Calculated properties

[LDA] C1 Hf2 N1 (space group P4/mmm, No. 123): density of states within about 0.4 eV of the Fermi level = 0.220 states/eV per atom, energy of mixing from HfN and HfC in the Fm-3m structure = -59.18 meV/atom
[r²SCAN] TiMoSi2 (space group Pmn21), neutral Mo-on-Ti antisite, 32-atom cell: density of states within about 0.4 eV of the Fermi level = 0.538 states/eV per atom
[vdW-DF2] 1T-titanium disulfide (space group P-3m1, No. 164), P incorporated on the S sublattice (P_{S}), +1.5% biaxial strain in the (0001) plane, 1/18 doping: density of states within about 0.4 eV of the Fermi level = 0.219 states/eV per atom
[r2SCAN+SOC] MoPt2Si3 (space group Pmc21): density of states within about 0.4 eV of the Fermi level = 0.193 states/eV per atom
[PBE+D4] K4PCl (space group R-3m), S substituting for P, 1 in 4: density of states within about 0.4 eV of the Fermi level = 0.119 states/eV per atom
[WC] Co3 Fe1 Mn1 Ni3 (space group P-4m2, No. 115), Cu incorporated on the Co sublattice (Cu_{Co}) (next to 4 Co, 4 Fe and 4 Ni), with 16.7% copper: density of states within about 0.4 eV of the Fermi level = 1.107 states/eV per atom, spin polarisation near the Fermi level = -9.36 %, net spin moment of the cell = 21.42 μB, largest spin moment on one atom = 2.824 μB
[PBE+D3(BJ)] SnSi5C4Ge2 (space group P3m1), Ga substituting for Si (site 3 of 5), 5% Ga: density of states within about 0.4 eV of the Fermi level = 0.121 states/eV per atom
[GGA-PBE] Ti2C (dititanium carbide) (space group C2/m, No. 12): density of states within about 0.4 eV of the Fermi level = 0.646 states/eV per atom
[r²SCAN] Co2 Ni1 Ru1 Si8 (space group P4/mmm, No. 123): density of states within about 0.4 eV of the Fermi level = 0.333 states/eV per atom
[GGA-PBEsol] Nb1 O8 V3 (space group Cmmm, No. 65), neutral vanadium vacancy (Vac_{V}) (site 1 of 2), supercell size: 24 atoms: density of states within about 0.4 eV of the Fermi level = 0.355 states/eV per atom, spin polarisation near the Fermi level = 63.70 %, net spin moment of the cell = 2.986 μB, largest spin moment on one atom = 1.112 μB
[SCAN] NbO (niobium monoxide) (space group Pm-3m, No. 221): density of states within about 0.4 eV of the Fermi level = 0.352 states/eV per atom
[GGA-PBE] Au1 Cu1 (space group P-6m2, No. 187), neutral interstitial H atom (H_{i}), supercell size: 36 atoms: density of states within about 0.4 eV of the Fermi level = 0.298 states/eV per atom
[GGA-PBEsol] Ge5Si2C5 (space group Pm): density of states within about 0.4 eV of the Fermi level = 0.087 states/eV per atom
[r2SCAN+rVV10] TaMoSe3Te (space group P3m1), neutral Se vacancy (site 2 of 3), 24-atom cell (remark: doubtful: the average over energy may be far from the value at the Fermi level itself, and can even change the other way): density of states within about 0.4 eV of the Fermi level = 0.459 states/eV per atom
[r²SCAN] Bi1 Fe2 O6 Sc1 (space group R3, No. 146), Zr incorporated on the Sc sublattice (Zr_{Sc}), on 1 of 4 sublattice sites (remark: not the ground state): density of states within about 0.4 eV of the Fermi level = 0.151 states/eV per atom, spin polarisation near the Fermi level = -100 %, net spin moment of the cell = 39 μB, largest spin moment on one atom = 3.806 μB
[LDA] Bi2 K1 (space group Fd-3m, No. 227), neutral Bi vacancy (V_{Bi}), supercell size: 24 atoms (remark: doubtful: the k-mesh, or the interpolation on it, may be too coarse): density of states within about 0.4 eV of the Fermi level = 0.301 states/eV per atom
[GGA-PBE] Ta5Si3 (pentatantalum trisilicide) (space group Fmmm, No. 69): density of states within about 0.4 eV of the Fermi level = 0.345 states/eV per atom
[r²SCAN] Nb1 O8 Ti3 (space group Cmmm, No. 65), neutral interstitial H atom (H_{i}), supercell size: 24 atoms: density of states within about 0.4 eV of the Fermi level = 0.386 states/eV per atom
[r2SCAN+rVV10] alpha-titanium aluminum carbide 312, vanadium incorporated on the Ti sublattice (3-fold site), on 1 of 24 sublattice sites: density of states within about 0.4 eV of the Fermi level = 0.297 states/eV per atom
[TPSS] La1 Ru1 Si1 (space group P4/nmm, No. 129): density of states within about 0.4 eV of the Fermi level = 0.673 states/eV per atom
[GGA-PBE] S4 Se4 Ta1 W3 (space group P3m1, No. 156), Al incorporated on the W sublattice (Al_{W}) (site 1 of 3), on 1 of 9 sublattice sites: density of states within about 0.4 eV of the Fermi level = 0.330 states/eV per atom
[GGA-PBEsol] CoAl (cobalt aluminide) (space group P6_3/mmc, No. 194): density of states within about 0.4 eV of the Fermi level = 0.896 states/eV per atom, spin polarisation near the Fermi level = -26.62 %, largest spin moment on one atom = 0.577 μB
[GGA-PBE] Co3 Fe1 Mn2 Ni6 (space group Pmm2, No. 25), Li incorporated on the Ni sublattice (Li_{Ni}) (site 5 of 6), with 16.7% lithium: density of states within about 0.4 eV of the Fermi level = 1.075 states/eV per atom, spin polarisation near the Fermi level = -25.06 %, net spin moment of the cell = 16.35 μB, largest spin moment on one atom = 3.110 μB
[TPSS] cubic Laves phase ThIr2: density of states within about 0.4 eV of the Fermi level = 0.831 states/eV per atom